Computed values

compound, symmetry, case, theory, result, lab value
tetragonal ReMoO6, #99, "tantalum replacing molybdenum (Ta_Mo), site fraction 1/4", PBEsol, "length of lattice vector a 5.339 Å; doped-site bond distance d_avg, averaged over the 6 nearest neighbours 1.963 Å", -
cubic CsRbPdCl6, #216, -, r2SCAN, length of lattice vector a 10.12 Å; density ρ 3.442 g cm⁻³; avg. NN distance rNN 2.612 Å; average nearest-neighbor distance for chlorine atoms 2.334 Å, -
trigonal Nb4RuAlC2, #164, -, r2SCAN, length of lattice vector a 3.087 Å; c 27.48 Å, -
β-Si3N4, P63/m, "Ce substituting for Si, 1 in 12", PBE, "length of lattice vector a 7.855 Å; c 2.995 Å; doped-site bond distance d_avg, averaged over the 4 nearest neighbours 2.131 Å; relative variation of the volume per atom 6.676 %", -
cristobalite-type germanium oxide, #92, -, PBEsol, length of lattice vector a 4.961 Å; c 7.166 Å, "a = 4.99, c = 7.06 Å (α-cristobalite type)"
In3Al2As4Sb, R3m, -, PBE, length of lattice vector a 4.303 Å; c 53.06 Å; density ρ 4.800 g cm⁻³; avg. NN distance rNN 2.602 Å; shortest interatomic distance d_min 2.476 Å, -
NaLiHg, P-6m2, "Cu substituting for Li, 1 in 12", PBE, "length of lattice vector a 4.935 Å; c 3.379 Å; doped-site bond distance d_avg, averaged over the 3 nearest neighbours 2.718 Å; relative variation of the volume per atom -0.778 %", -
tetragonal iron thioindate, #141, -, PBE, length of lattice vector a 7.544 Å; c 10.67 Å, -
chalcopyrite copper aluminum sulfide, -, -, PBE, length of lattice vector a 5.336 Å; c 10.55 Å; density ρ 3.419 g cm⁻³; avg. NN distance rNN 2.291 Å; average distance from Cu to its 4 nearest neighbors 2.324 Å, "a = 5.323, c = 10.44 Å (chalcopyrite, 298 K), density 3.47 g/cm³ (chalcopyrite)"
NbW4, R-3m, "Ta substituting for Nb, 25% Ta", PBE, "length of lattice vector a 4.532 Å; c 13.89 Å; doped-site bond distance d_avg, averaged over the 8 nearest neighbours 2.786 Å; relative variation of the volume per atom 0.101 %", -
monoclinic LiAgF4, #14, -, PBEsol, length of lattice vector a 5.383 Å; lattice parameter b 7.402 Å; c 9.003 Å; density ρ 3.940 g cm⁻³; avg. NN distance rNN 1.913 Å; lattice parameter β (conventional cell) 116.3 degrees, -
monoclinic ordered HfS1.5Se0.5, #8, -, r2SCAN+D3(BJ), length of lattice vector a 13.54 Å; lattice parameter b 3.661 Å; c 6.334 Å; density ρ 6.365 g cm⁻³; avg. NN distance rNN 2.558 Å; lattice parameter β (conventional cell) 117.9 degrees, -